Relaxed structures from a DFT study of the Cd vacancy at the Te core of the 30° Shockley partial in CdTe (F-43m)

They can include metastable forms and reference structures, such as a clean host or a free molecule. Learned potentials proposed many of the starting structures, and made any amorphous part.

The defect in the dipole's cell (Cd287Te288, charge -1, net moment 1 μB), relaxed in r2SCAN:
575
Lattice="24.8616 -22.7179 1.0841 23.4425 22.7179 -1.3517 0 0 18.5481" pbc="T T T"
Cd 33.172 11.846 -0.661
Cd 17.088 11.746 -0.57
Te 17.127 14.621 -0.554
Te 27.877 7.077 -0.456
Cd 22.433 7.967 -0.46
Cd 30.529 8.046 -0.528
Te 22.473 10.826 -0.492
Te 30.512 10.872 -0.548
Cd 25.14 11.785 -0.489
Te 25.177 14.631 -0.46
Cd 19.817 15.548 -0.475
Cd 27.853 15.602 -0.499
Cd 27.933 4.245 -0.361
Te 19.889 18.406 -0.389
Te 27.914 18.438 -0.411
Cd 22.586 19.369 -0.368
Te 30.864 -0.514 -0.136
Cd 25.467 0.466 -0.147
Cd 33.474 0.509 -0.136
Cd 31.096 -3.354 0.103
Te 36.62 -4.21 0.202
Te 17.76 -8.035 0.342
Cd 36.604 -7.103 0.319
Cd 14.981 -3.289 0.337
Cd 12.411 -7.133 0.618
Cd 39.332 -3.393 0.606
Te 9.727 -8.058 0.744
Te 12.367 -4.335 0.726
Cd 7.157 -3.304 0.868
Te 39.593 -0.509 0.914
Te 47.606 -0.501 0.858
Cd 44.957 0.463 0.919
Te 7.299 -0.47 1.012
Cd 4.651 0.499 1.084
Te 4.9 3.329 1.324
Cd 7.631 4.249 1.342
Cd 39.955 4.37 1.325
Te 7.675 7.102 1.435
Te 39.933 7.171 1.408
Cd 10.411 7.961 1.519
Cd 37.23 0.751 1.567
Te 13.145 3.225 1.602
Te 37.253 3.506 1.639
Cd 34.534 8.118 1.632
Te 34.533 10.927 1.649
Cd 13.081 11.772 1.63
Cd 15.871 4.141 1.716
Te 15.754 7.028 1.705
Te 31.897 7.107 1.787
Cd 18.429 7.943 1.781
Te 18.441 10.82 1.762
Te 26.498 10.853 1.83
Cd 21.114 11.759 1.819
Cd 29.164 11.818 1.777
Te 21.158 14.617 1.845
Te 29.179 14.649 1.815
Te 21.252 3.289 1.94
Cd 31.925 4.286 1.869
Te 23.842 7.067 1.866
Cd 26.504 8.014 1.859
Cd 23.838 15.574 1.86
Te 23.907 18.42 1.945
Cd 26.593 19.401 1.914
Te 29.301 3.287 1.964
Cd 23.908 4.225 1.97
Cd 13.595 0.428 2.136
Cd 21.417 0.465 2.139
Te 18.758 -0.493 2.169
Te 26.85 -0.495 2.175
Te 34.863 -0.506 2.194
Cd 29.498 0.461 2.165
Cd 24.414 -18.448 2.442
Te 24.369 -4.257 2.37
Te 32.492 -4.27 2.437
Cd 18.989 -3.303 2.428
Cd 27.038 -3.326 2.365
Te 21.725 -19.424 2.515
Te 24.48 -15.611 2.526
Cd 27.173 -14.662 2.496
Te 27.183 -11.818 2.519
Cd 29.875 -10.892 2.533
Te 21.781 -8.03 2.534
Te 29.852 -8.04 2.489
Cd 24.453 -7.088 2.475
Cd 32.543 -7.136 2.544
Cd 35.183 -3.378 2.484
Cd 19.18 -14.62 2.621
Te 35.252 -11.876 2.615
Cd 21.827 -10.856 2.563
Te 16.347 -4.282 2.618
Te 19.149 -11.803 2.663
Te 37.947 -8.058 2.653
Cd 16.415 -7.092 2.669
Cd 40.646 -7.168 2.845
Cd 13.775 -10.87 2.853
Te 13.757 -8.062 2.923
Te 40.702 -4.292 2.924
Cd 43.418 -3.375 3.015
Cd 8.409 -7.096 3.076
Cd 11.109 -3.279 3.07
Te 8.436 -4.277 3.178
Te 43.6 -0.522 3.226
Cd 40.988 0.506 3.239
Cd 8.582 0.55 3.346
Te 3.298 -0.475 3.395
Te 11.177 -0.484 3.361
Cd 0.646 0.476 3.451
Te 41.189 3.311 3.627
Te 8.966 3.353 3.677
Cd 38.593 8.107 3.742
Cd 11.752 4.197 3.852
Te 11.708 7.059 3.892
Te 35.905 7.204 3.94
Cd 35.854 4.409 3.973
Cd 14.425 7.934 4.022
Te 14.409 10.823 3.97
Cd 33.178 11.859 3.978
Te 19.807 7.069 4.141
Cd 30.532 8.051 4.108
Te 22.474 10.843 4.146
Te 30.519 10.877 4.089
Cd 17.095 11.745 4.076
Cd 25.146 11.792 4.15
Te 17.126 14.618 4.084
Cd 27.847 15.605 4.139
Te 17.213 3.293 4.163
Te 33.283 3.316 4.195
Cd 19.88 4.222 4.249
Te 27.879 7.08 4.178
Cd 22.478 7.993 4.184
Te 25.172 14.635 4.177
Cd 19.817 15.545 4.164
Te 19.885 18.403 4.249
Te 27.896 18.439 4.226
Te 25.295 3.293 4.3
Cd 27.943 4.247 4.277
Cd 22.581 19.367 4.269
Te 22.826 -0.483 4.463
Te 30.863 -0.511 4.499
Cd 25.479 0.463 4.476
Cd 33.474 0.51 4.5
Te 14.915 -0.488 4.557
Cd 17.546 0.499 4.555
Cd 28.429 -18.447 4.73
Te 20.35 -4.257 4.748
Te 28.413 -4.264 4.695
Cd 31.092 -3.351 4.738
Cd 23.007 -3.305 4.683
Te 25.726 -19.407 4.754
Cd 20.434 -18.439 4.839
Te 28.502 -15.602 4.812
Cd 31.211 -14.681 4.839
Cd 23.16 -14.649 4.849
Cd 25.839 -10.873 4.835
Te 25.805 -8.034 4.798
Cd 28.485 -7.108 4.799
Te 36.621 -4.212 4.839
Te 20.477 -15.611 4.931
Te 23.156 -11.815 4.88
Te 31.219 -11.823 4.856
Cd 33.927 -10.93 4.932
Te 33.917 -8.052 4.872
Cd 20.431 -7.079 4.855
Cd 15.024 -3.274 4.948
Cd 17.807 -10.86 4.991
Te 17.769 -8.046 4.978
Cd 36.602 -7.105 4.955
Te 15.129 -11.802 5.158
Cd 39.333 -3.393 5.244
Cd 12.421 -7.098 5.257
Te 9.74 -8.044 5.384
Te 12.4 -4.294 5.361
Cd 7.135 -3.291 5.505
Te 47.598 -0.503 5.494
Te 7.245 -0.46 5.645
Te 39.599 -0.51 5.554
Cd 44.951 0.463 5.555
Cd 4.612 0.505 5.739
Cd 12.492 0.33 5.864
Te 4.892 3.335 5.964
Cd 7.627 4.255 6.008
Cd 39.957 4.367 5.963
Te 39.937 7.168 6.046
Te 7.668 7.108 6.086
Cd 37.234 0.748 6.206
Te 13.036 3.181 6.184
Cd 10.401 7.956 6.239
Te 37.254 3.504 6.277
Cd 34.535 8.122 6.268
Te 34.537 10.931 6.286
Cd 13.077 11.778 6.278
Te 15.735 6.971 6.375
Te 31.898 7.11 6.424
Te 18.43 10.806 6.407
Cd 29.168 11.822 6.413
Te 29.178 14.651 6.449
Cd 15.76 4.072 6.472
Cd 31.928 4.289 6.507
Te 23.857 7.078 6.512
Cd 18.408 7.931 6.46
Cd 26.52 8.022 6.498
Te 26.502 10.859 6.467
Cd 21.107 11.75 6.465
Te 21.151 14.609 6.484
Cd 23.831 15.569 6.5
Te 21.273 3.301 6.587
Te 29.304 3.289 6.604
Cd 23.929 4.239 6.614
Te 23.896 18.416 6.584
Cd 26.582 19.394 6.555
Te 26.848 -0.49 6.811
Te 34.864 -0.505 6.83
Cd 21.518 0.475 6.797
Cd 29.497 0.462 6.802
Te 18.884 -0.479 6.865
Te 24.37 -4.254 7.01
Cd 27.038 -3.322 7.004
Te 21.718 -19.424 7.15
Cd 24.405 -18.445 7.073
Cd 27.169 -14.657 7.129
Te 29.85 -8.035 7.124
Cd 24.453 -7.087 7.115
Te 32.49 -4.265 7.071
Cd 35.182 -3.377 7.12
Cd 18.991 -3.299 7.064
Te 24.477 -15.609 7.161
Te 27.179 -11.814 7.154
Cd 21.828 -10.85 7.204
Cd 29.87 -10.887 7.167
Te 21.779 -8.024 7.177
Cd 32.54 -7.131 7.176
Cd 19.183 -14.622 7.26
Te 35.251 -11.879 7.267
Te 19.152 -11.805 7.302
Te 37.946 -8.055 7.29
Cd 16.425 -7.08 7.298
Te 16.358 -4.279 7.254
Cd 13.776 -10.857 7.486
Cd 40.647 -7.168 7.485
Te 13.764 -8.051 7.555
Te 40.704 -4.292 7.562
Cd 8.406 -7.087 7.712
Cd 43.42 -3.374 7.655
Cd 11.089 -3.225 7.676
Te 8.43 -4.273 7.806
Te 43.609 -0.521 7.871
Cd 40.995 0.506 7.879
Te 3.269 -0.48 8.044
Cd 8.65 0.442 7.957
Cd 0.623 0.477 8.094
Te 11.233 -0.499 8.177
Te 8.949 3.289 8.318
Te 41.192 3.311 8.266
Cd 38.594 8.107 8.376
Te 11.717 6.951 8.548
Cd 11.744 4.03 8.557
Cd 35.855 4.41 8.609
Te 35.906 7.205 8.576
Te 14.403 10.81 8.604
Cd 33.18 11.864 8.613
Cd 14.403 7.919 8.701
Cd 30.538 8.055 8.747
Te 30.521 10.88 8.726
Cd 17.087 11.742 8.725
Te 17.124 14.616 8.722
Te 17.19 3.245 8.829
Te 33.284 3.316 8.833
Te 19.803 7.056 8.79
Te 27.886 7.085 8.819
Cd 22.471 7.988 8.827
Te 22.474 10.84 8.786
Cd 25.145 11.792 8.787
Te 25.173 14.635 8.814
Cd 19.815 15.546 8.804
Cd 27.848 15.606 8.774
Te 14.875 -0.562 8.943
Te 25.3 3.299 8.946
Cd 19.843 4.199 8.887
Cd 27.947 4.253 8.918
Te 19.888 18.404 8.888
Te 27.9 18.44 8.862
Cd 22.584 19.37 8.913
Te 22.86 -0.478 9.137
Te 30.86 -0.511 9.138
Cd 25.507 0.471 9.131
Cd 33.472 0.51 9.137
Cd 17.454 0.402 9.196
Te 28.413 -4.264 9.334
Cd 23.008 -3.304 9.326
Te 25.71 -19.406 9.388
Cd 28.409 -18.44 9.359
Te 28.492 -15.596 9.448
Te 25.805 -8.033 9.438
Cd 28.486 -7.109 9.439
Te 20.349 -4.241 9.399
Cd 31.092 -3.352 9.377
Cd 20.437 -18.438 9.48
Cd 23.164 -14.65 9.489
Cd 31.195 -14.664 9.482
Te 23.158 -11.816 9.518
Te 31.215 -11.809 9.492
Cd 25.841 -10.873 9.477
Te 33.914 -8.034 9.507
Cd 20.429 -7.062 9.499
Te 36.621 -4.208 9.474
Te 20.479 -15.61 9.572
Cd 17.809 -10.857 9.628
Cd 33.919 -10.905 9.569
Te 17.772 -8.043 9.613
Cd 36.604 -7.1 9.593
Cd 15.052 -3.238 9.623
Te 15.131 -11.801 9.788
Cd 12.423 -7.081 9.888
Cd 39.334 -3.392 9.88
Te 9.744 -8.042 10.015
Te 12.41 -4.291 9.967
Cd 7.138 -3.284 10.137
Te 39.596 -0.509 10.189
Te 47.613 -0.501 10.155
Cd 44.964 0.462 10.202
Te 7.227 -0.455 10.28
Cd 4.598 0.503 10.373
Te 4.866 3.335 10.591
Cd 7.592 4.263 10.602
Cd 39.957 4.37 10.6
Te 7.666 7.115 10.71
Te 39.935 7.171 10.683
Cd 37.231 0.75 10.842
Cd 10.402 7.971 10.845
Te 13.159 3.215 10.905
Te 37.255 3.506 10.914
Cd 34.536 8.121 10.904
Te 34.535 10.93 10.922
Cd 13.081 11.776 10.917
Te 15.755 7.019 11.027
Te 18.442 10.827 11.048
Cd 29.171 11.828 11.049
Cd 31.927 4.289 11.145
Te 31.899 7.11 11.063
Cd 18.421 7.95 11.121
Cd 26.516 8.025 11.136
Te 26.506 10.863 11.104
Cd 21.115 11.764 11.106
Te 21.161 14.622 11.122
Te 29.186 14.658 11.084
Cd 23.842 15.578 11.138
Cd 13.639 0.368 11.241
Te 21.255 3.311 11.224
Te 29.304 3.29 11.245
Cd 15.888 4.118 11.229
Te 23.855 7.082 11.152
Te 23.914 18.424 11.224
Cd 26.6 19.404 11.194
Cd 23.91 4.243 11.252
Cd 21.486 0.49 11.436
Cd 29.503 0.464 11.446
Te 18.851 -0.456 11.527
Te 26.856 -0.49 11.468
Te 34.862 -0.505 11.467
Cd 27.038 -3.322 11.643
Cd 24.411 -18.447 11.719
Te 24.37 -4.252 11.655
Te 32.49 -4.267 11.71
Cd 19.002 -3.266 11.724
Te 21.723 -19.424 11.79
Te 24.48 -15.61 11.802
Cd 27.173 -14.661 11.777
Te 27.182 -11.817 11.795
Cd 21.827 -10.852 11.84
Cd 29.875 -10.891 11.815
Te 21.78 -8.026 11.813
Te 29.851 -8.038 11.764
Cd 24.452 -7.084 11.755
Cd 32.542 -7.134 11.821
Cd 35.182 -3.377 11.757
Cd 19.181 -14.617 11.898
Te 35.25 -11.867 11.889
Te 19.149 -11.801 11.943
Te 37.947 -8.055 11.925
Cd 16.432 -7.099 11.941
Te 16.382 -4.296 11.894
Cd 13.778 -10.87 12.119
Cd 40.646 -7.167 12.123
Te 13.768 -8.064 12.177
Te 40.703 -4.291 12.198
Cd 8.415 -7.079 12.339
Cd 43.419 -3.375 12.293
Cd 11.128 -3.262 12.302
Te 8.449 -4.261 12.434
Te 11.184 -0.464 12.518
Te 43.602 -0.522 12.506
Cd 40.99 0.508 12.514
Cd 8.582 0.552 12.569
Te 3.323 -0.474 12.72
Cd 0.666 0.473 12.751
Te 41.191 3.313 12.903
Te 8.938 3.353 12.918
Cd 38.594 8.11 13.015
Cd 11.731 4.154 13.194
Cd 35.855 4.411 13.246
Te 11.739 7.045 13.155
Te 35.906 7.205 13.213
Te 14.41 10.826 13.241
Cd 33.178 11.861 13.249
Te 19.807 7.062 13.438
Cd 14.479 7.929 13.423
Cd 30.533 8.053 13.384
Te 22.483 10.849 13.423
Te 30.519 10.879 13.362
Cd 17.089 11.75 13.368
Cd 25.151 11.8 13.425
Te 17.129 14.625 13.36
Cd 19.82 15.549 13.443
Cd 27.862 15.616 13.41
Te 33.285 3.316 13.47
Cd 19.732 4.18 13.488
Te 27.881 7.083 13.456
Cd 22.457 7.995 13.466
Te 25.186 14.645 13.452
Te 19.891 18.407 13.526
Te 27.928 18.452 13.5
Cd 22.588 19.368 13.549
Te 25.288 3.298 13.581
Cd 27.935 4.25 13.554
Te 14.917 -0.495 13.743
Te 17.075 3.436 13.688
Te 22.829 -0.471 13.785
Te 30.865 -0.51 13.78
Cd 25.478 0.47 13.771
Cd 33.476 0.51 13.777
Cd 17.476 0.684 13.779
Te 25.725 -19.407 14.031
Cd 28.427 -18.448 14.011
Te 20.352 -4.253 14.041
Te 28.415 -4.264 13.972
Cd 31.094 -3.351 14.014
Cd 23.005 -3.292 13.967
Cd 20.437 -18.438 14.117
Te 28.504 -15.604 14.092
Cd 23.161 -14.65 14.125
Cd 31.216 -14.687 14.129
Te 31.224 -11.827 14.134
Cd 25.84 -10.874 14.113
Te 33.918 -8.052 14.146
Te 25.806 -8.035 14.075
Cd 20.43 -7.072 14.134
Cd 28.486 -7.108 14.076
Te 36.62 -4.211 14.11
Te 20.477 -15.61 14.208
Te 23.157 -11.817 14.154
Cd 33.933 -10.931 14.216
Cd 36.603 -7.104 14.228
Cd 15.039 -3.249 14.191
Cd 17.806 -10.854 14.271
Te 17.768 -8.039 14.267
Te 15.128 -11.799 14.429
Cd 12.428 -7.118 14.506
Cd 39.332 -3.393 14.517
Te 9.741 -8.042 14.648
Te 12.423 -4.317 14.581
Cd 7.17 -3.277 14.767
Te 39.595 -0.509 14.825
Te 47.604 -0.503 14.781
Cd 44.956 0.464 14.834
Cd 12.484 0.538 14.909
Te 7.386 -0.449 14.974
Cd 4.721 0.486 15.038
Te 4.904 3.325 15.238
Cd 39.957 4.37 15.238
Cd 7.638 4.235 15.266
Te 39.935 7.171 15.321
Te 13.179 3.216 15.373
Te 7.688 7.092 15.362
Cd 37.232 0.751 15.48
Cd 10.436 7.93 15.496
Cd 34.534 8.121 15.54
Cd 13.083 11.781 15.546
Te 37.255 3.507 15.552
Te 15.739 6.777 15.629
Te 34.535 10.93 15.558
Te 31.897 7.109 15.699
Cd 18.276 7.911 15.713
Te 18.438 10.8 15.679
Te 26.504 10.859 15.741
Cd 21.104 11.749 15.739
Cd 29.169 11.825 15.686
Te 29.188 14.657 15.722
Te 21.222 3.315 15.848
Cd 31.925 4.288 15.78
Te 23.85 7.071 15.785
Cd 26.507 8.019 15.773
Te 21.159 14.612 15.759
Cd 23.838 15.571 15.774
Cd 26.601 19.394 15.826
Te 29.301 3.288 15.878
Cd 23.874 4.225 15.882
Te 23.914 18.418 15.859
Te 18.783 -0.475 16.101
Te 26.848 -0.491 16.1
Te 34.865 -0.506 16.106
Cd 21.42 0.503 16.076
Cd 29.495 0.462 16.082
Te 24.372 -4.256 16.288
Te 32.492 -4.268 16.346
Cd 18.974 -3.279 16.342
Cd 27.039 -3.323 16.281
Te 21.724 -19.424 16.427
Cd 24.413 -18.448 16.354
Te 24.479 -15.611 16.437
Cd 27.172 -14.662 16.409
Te 27.182 -11.818 16.43
Cd 29.875 -10.892 16.444
Te 29.853 -8.039 16.399
Cd 24.453 -7.087 16.391
Cd 35.184 -3.379 16.394
Cd 19.181 -14.62 16.536
Te 35.26 -11.892 16.54
Cd 21.828 -10.855 16.478
Te 21.781 -8.029 16.451
Cd 32.543 -7.134 16.451
Te 16.332 -4.257 16.534
Te 19.15 -11.803 16.581
Te 37.946 -8.05 16.563
Cd 16.413 -7.062 16.579
Cd 13.775 -10.86 16.759
Te 13.756 -8.052 16.824
Cd 40.646 -7.164 16.758
Te 40.702 -4.289 16.835
Cd 43.419 -3.373 16.928
Cd 11.151 -3.332 16.92
Cd 8.419 -7.086 16.98
Te 8.458 -4.265 17.076
Te 43.601 -0.52 17.141
Cd 40.988 0.507 17.15
Te 11.45 -0.568 17.274
Te 3.308 -0.481 17.314
Cd 8.779 0.488 17.325
Cd 0.655 0.478 17.366
Te 41.191 3.312 17.54
Te 8.994 3.305 17.589
Cd 11.822 4.013 17.655
Cd 38.592 8.111 17.652
Te 11.754 6.944 17.809
Te 35.904 7.206 17.85
Cd 14.469 7.921 17.816
Te 17.104 3.292 17.916
Cd 35.853 4.411 17.882
Te 14.407 10.818 17.874
Te 19.783 7.021 18.024
Te 33.283 3.315 18.106
Te 25.286 3.293 18.206
Cd 19.74 4.138 18.174
Te 14.697 -0.558 18.327
Te 22.815 -0.48 18.395
Cd 17.427 0.581 18.387
Cd 28.432 -18.45 18.639
Te 28.417 -4.267 18.607
Cd 23 -3.301 18.595
Te 25.729 -19.406 18.666
Te 28.501 -15.605 18.723
Cd 31.207 -14.678 18.747
Cd 25.842 -10.876 18.748
Te 25.809 -8.037 18.71
Cd 28.489 -7.112 18.711
Te 20.342 -4.254 18.66
Cd 20.437 -18.44 18.754
Te 20.478 -15.612 18.844
Cd 23.163 -14.653 18.762
Te 23.159 -11.819 18.791
Te 31.221 -11.821 18.766
Cd 33.927 -10.916 18.835
Te 33.916 -8.042 18.781
Cd 20.426 -7.074 18.768
Cd 17.802 -10.851 18.903
Te 15.126 -11.797 19.066
